DFT results

MACE-MPA-0 (machine-learned potential) predicts that Al2CoLa3O9 [P4/mmm] has a bulk modulus of 173 GPa.